DFT results

Within transition-state theory on optB88-vdW//r²SCAN+rVV10, the reaction N-H* + Hf(OtBu)4 → N-Hf(OtBu)3* + tBuOH (Hf(OtBu)4 = tetrakis(tert-butoxo)hafnium) at a full inhibitor layer of acetylacetone (enol) (bound by Hacac + NH2* → C5H7O2* + NH3; 3.4 per nm²), less one molecule per cell, on amorphous Si3N4 film surface with NH2 and NH site densities of 4.3 and 4.3 nm⁻², respectively (1.16 nm² cell, gas at 10 Pa) (remark: not checked against measurements; a higher saddle may lie on the way; its edge-sharing tetrahedra may be unusually reactive; one patch of a glass that a learned potential made; the slab has a lower form; with estimated vibrations) is found to have a log10 of the rate constant of the reverse reaction in s⁻¹ at 250 °C of 12.8 and a decadic logarithm of the reaction probability per incident molecule at 250 °C of -32.1.
a two-atom system of uncharged Rb and Cs in free space (lowest electronic state found, positive if the Cs end is positive) was studied in scalar-relativistic r²SCAN, where its dipole moment function μ(R) at R = 0.35 Å equals -2.40 D, its dipole moment function μ(R) at R = 0.4 Å equals -0.29 D, its dipole moment function μ(R) at R = 0.45 Å equals 0.44 D, its dipole moment function μ(R) at R = 0.5 Å equals -1.22 D, its dipole moment function μ(R) at R = 0.6 Å equals -1.51 D and its dipole moment function μ(R) at R = 0.7 Å equals -0.98 D.
Interstitial N in wurtzite ZnO (space group P63mc) (charge +2, spin 1/2, about Cs symmetry, nucleus: Zn with 3 O at 1.92 to 1.93 Å, 2.92 Å from the atom with the most spin, mean of 2 alike) was studied in r²SCAN on HSE06 geometries (remark: this charge is never the stable one; the isotropic part lacks core polarization), where its isotropic hyperfine coupling constant of ⁶⁷Zn equals 5.64 MHz and its ⁶⁷Zn anisotropic hyperfine constant b (A∥ = a + 2b) equals 0.64 MHz.
Si-terminated CoSi2(111) with one Co atom 0.7 Å below the surface replaced by Zr was studied in rev-vdW-DF2 (remark: this method missed its lab check on pure metals; the thin clean slab is slightly more stable with its upper planes slid), where its substitution energy of Zr for Co relative to solid Zr and ferromagnetic bulk Co equals 0.77 eV.
Within r²SCAN+rVV10, the band of the N-H stretch of weakly hydrogen-bonded NH bonded to three Ga (6 modes per cell) on GaN(10-10) with 1 ML OH atop surface Ga and 1 ML H atop surface N (one per site) (1.0 nm² cell) (remark: rough for a hydrogen-bonded group) is found to have a ν_anh (Morse estimate) of 3178 1/cm.
a two-atom system of uncharged Ag and I in free space (lowest electronic state found, relative to the separate atoms) was studied in scalar-relativistic PBE0 (remark: not checked against measurements), where its interaction energy at a separation of 0.35 Å equals 9217.7 eV, its interaction energy at a separation of 0.4 Å equals 6404.3 eV, its interaction energy at a separation of 0.45 Å equals 4648.0 eV, its interaction energy at a separation of 0.5 Å equals 3455.1 eV, its interaction energy at a separation of 0.6 Å equals 1961.0 eV and its interaction energy at a separation of 0.7 Å equals 1138.2 eV.
the aqueous [Ga(C2H3N3)(OH)(H2O)4]²⁺ ion (octahedral, singlet, ligand bound by 1 ring N, protonated at ring N; ligand, in any protonation state: 1,2,4-triazole) was studied in ωB97M-V/SMD//B3LYP-D4 with no outer waters, where its HOMO eigenvalue equals -10.880 eV, its lowest unoccupied molecular orbital (LUMO) energy (state may be diffuse) equals 0.296 eV, its Gibbs energy of solvation in a continuum solvent equals -872.3 kJ mol⁻¹ and its molecular dipole moment referenced to the center of mass equals 4.91 D.
The reaction [C6H5N]H* + AlMe3 → [C6H5N]AlMe2* + CH4 (AlMe3 = trimethylaluminium) at a full inhibitor layer of aniline (bound by aniline + OH* → C6H6N* + H2O; 4.5 per nm²) on a-Al2O3 slab with 7.2 surface OH per nm² (1.11 nm² cell, gas at 10 Pa) was studied in transition-state theory on ωB97M-V//r²SCAN+rVV10 (remark: not checked against measurements; one patch of a glass that a learned potential made; the slab has a lower form; with estimated vibrations), where its log10 of the forward rate constant from the adsorbed state (s⁻¹) at 250 °C equals -6.0.
Within PBEsol, ZrO2 + 12.5 at.% In (cation basis), orthorhombic Pbca, antipolar, with 3.12% of O sites empty to balance the dopant charge (stress-free, one quasi-random Zr28In4O62 cell) (remark: not checked against measurements) is found to have a shortest lattice parameter of the pseudocubic cell of 5.050 Å, an intermediate pseudocubic lattice parameter of 5.101 Å and a longest cell edge in the pseudocubic setting of 5.245 Å.
Within HSE06 on r²SCAN geometries, an In atom (neighbours O at 2.19, 2.20, 2.21, 2.22, 2.24 and 2.33 Å; nearest metal Zn at 3.02 Å; 4.65 Å from the defect) at an O vacancy (charge +1; the missing O was bonded to 3 In and 1 Zn; nearest metals In at 2.2 Å, In at 2.2 Å, Zn at 2.7 Å, In at 2.8 Å and Zn at 3.7 Å) in a-In–Ga–Zn–O with cation ratio In:Ga:Zn = 10:1:1 (remark: not checked against measurements; a learned potential made the glass; this method's Ga and In couplings were 30 to 70% too small in two measured radicals; the isotropic part lacks core polarization; this form is never the stable one in HSE06) is found to have an isotropic ¹¹⁵In HFCC of 127 MHz, a smallest-magnitude principal value of the ¹¹⁵In hyperfine tensor of 120 MHz, a ¹¹⁵In hyperfine coupling tensor principal component (intermediate in magnitude) of 121 MHz and a principal ¹¹⁵In hyperfine coupling constant of greatest magnitude of 139 MHz.
InAs:Te (F-43m, N_Te = 5.6×10²⁰ cm⁻³, 3.12% of As sites) (periodic array of neutral dopants, at the undoped r2SCAN+rVV10 lattice, no spin-orbit coupling) was studied in r2SCAN (remark: not checked against measurements), where its energy shift of the top of the valence band on doping, with the cores of the host atoms lined up equals -0.053 eV, its Bloch spectral weight of the VB edge equals 99 %, its Te contribution to the valence band maximum equals 2.5 %, its CBM shift upon doping, with host-core alignment equals -0.020 eV, its unfolded weight at the conduction band edge E_c equals 99 % and its Te character of the CBM equals 0.9 %.
Within transition-state theory on r²SCAN+rVV10, the reaction Si-CH3 + H2O → Si-OH + CH4 of one molecule with one Si-CH3 bond in porous organosilicate glass (SiCOH) with a CH3:Si ratio of 2:3 (Si27C18O45H54 model) (at one 1.84 Å bond picked as typical, with the attacked Si bonded to 3 O and 1 C, and the leaving C to 3 H and 1 Si at angles of 110°, 111° and 111° to the bond) (remark: not checked against measurements; the glass is a bond-switching model; no tunnelling or back reaction) is found to have a log10 of the pre-exponential factor in s⁻¹ at 900 °C, including the zero-point contribution of 11.9.
A Si-on-W antisite (Si_W) in W5Si3 (space group I4/mcm) (the 16k W site) was studied in LAK + defect scattering theory (remark: not checked against measurements; spin-orbit coupling would change it), where its isotropic average of the dilute-limit defect resistivity per at.% equals 45.2 μΩ cm per at.%.
Al-site Cd (Cd_Al) in wurtzite AlN (net spin 1 μB at charge 0 and 0 μB at charge -1) was studied in HSE06 (remark: such values missed their lab check), where its emission linewidth at 0 K for electron capture by the 0 charge state equals 0.47 eV.
the reaction Ta(CH3)3Cl2* + Al(CH3)2* → Ta(CH3)3Cl* + Al(CH3)2Cl* on Al-terminated Al3Ta(110) was studied in optB88-vdW//rev-vdW-DF2 (remark: this method puts whole depositions too far uphill; an adsorbed state has a lower form, perhaps behind a barrier), where its energy of reaction with all species adsorbed separately equals -2.05 eV.
Within B3LYP-D4/C-PCM, the aqueous cleavage of the Si-H bond of Si(OSiH3)3-H (a cluster model of silicon's native oxide) by water (helped by HF) (3 further explicit waters, etchant at 1 mol/L, associative path) (remark: this method missed its lab check) is found to have a ΔG at 25 °C from the lower to the upper of the two points defining the ωB97M-V barrier of 130.7 kJ mol⁻¹.